Calculated properties

1. InLi$_2$RbBrCl$_5$ (P1): HSE06 hybrid DFT (remark: doubtful: it includes the strain energy of another functional's geometry) energy of mixing from RbLi2InCl6 and RbLi2InBr6 in the R-3 structure 0.694 meV/atom